DFT results

RbLu(SeO3)2 [P63mc] by r²SCAN shifted to the HSE06 gap => direct absorption edge (α = 1 μm⁻¹) 6.35 eV, calculated offset of the absorption onset above the band gap 0.09 eV, direct absorption edge (α = 10 μm⁻¹) 6.51 eV, α_dir(589 nm) 0.00 per μm, limiting efficiency of a 0.5-micrometre-thick solar cell based on the direct absorption spectrum 0.0 %
LaRu2 [P63/mmc] by r2SCAN meta-GGA => V_zz at the La nucleus -2.01 ×10²¹ V/m², quadrupole asymmetry parameter for lanthanum 0.00, magnitude of the La quadrupole coupling constant 9.99 MHz, frequency of the uppermost La NQR line 2.14 MHz
intermetallic Mg4Zn3Ga [R-3m, rhombohedral] by r2SCAN meta-GGA => mean Mg Bader volume 6.4 Å3, mean Zn Bader volume 28.1 Å3, mean Ga Bader volume 31.5 Å3
copper nickel gold oxide (CuNiAuO4) [Imma, orthorhombic] by HSE06 hybrid DFT => calculated single-spin-channel band gap 1.99 eV
C4H14Cl4N2Pd [P21/c] by HSE06 hybrid DFT => calculated E_g 2.9 eV
Ce3RhPt2InPb2 [Amm2, orthorhombic] by r2SCAN meta-GGA => n(Ce 5d) per atom summed over filled states 2.1, Ce 5d-band center vs. E_F (occupied states) -2.54 eV, n(Ce 4f) per atom summed over filled states 1.2, Ce 4f-band center vs. E_F (occupied states) -0.27 eV, n(Rh 4d) per atom summed over filled states 8.4, Rh 4d-band center vs. E_F (occupied states) -2.18 eV
intermetallic Sc4PdGa2Al [R-3m, rhombohedral] by r2SCAN meta-GGA => 450 nm reflectance 46 %, 550 nm reflectance 50 %, 633 nm reflectance 51 %, 650 nm reflectance 51 %
C6H14N8O10S [C2/c, monoclinic] by r²SCAN+rVV10 => formation energy -0.7 eV atom⁻¹
intermetallic Ru4RhPt [C2/m, monoclinic] by r2SCAN meta-GGA => formation energy 0.0 eV atom⁻¹
C13H9NO3 [P-1, triclinic] by r²SCAN+rVV10 => formation energy relative to the convex hull 307 meV per atom, cohesive energy 5.30 eV atom⁻¹, calculated density 1.51 g/cm³
KYGe2O6 [C2/c] by HSE06 hybrid DFT => calculated minimum direct band gap 5.49 eV, calculated SOC-corrected band gap 5.49 eV
ScCuAl [Imma] by r2SCAN meta-GGA => ω_p 4.26 eV, root-mean-square Fermi velocity 3.76 ×10⁵ m/s, electrical resistivity times electron MFP 11.5 ×10⁻¹⁶ Ω m², minimum plasma frequency 4.05 eV, maximum plasma energy ħω_p 4.61 eV, resistivity × MFP along the best axis 10.6 ×10⁻¹⁶ Ω m²
gold aluminum sulfide (AuAlS2) [P63/mmc, hexagonal] by r2SCAN meta-GGA => rigidity modulus 33.7 GPa, E-modulus 89.7 GPa, ν 0.33, calculated density 6.17 g/cm³, incompressibility K 78.2 GPa, Ranganathan–Ostoja-Starzewski anisotropy index 4.4
K2AgSbS4 [Pnn2] by r²SCAN+rVV10 => E(VB) − E(VB−1) 0.45 eV
intermetallic NiRhIr6 [P4/mmm, tetragonal], 193Ir Mössbauer spectrum by r2SCAN meta-GGA => average isomer shift relative to Ir metal 0.28 mm/s
strontium cadmium tungsten oxide (Sr2CdWO6) [P21/c, monoclinic] by r2SCAN meta-GGA => hole band mass in a direction inclined at 4° to [100] 2.4 m₀, effective hole mass parallel to b 2.8 m₀, valence-band hole effective mass at an angle of 4° to the reciprocal axis c* 3.5 m₀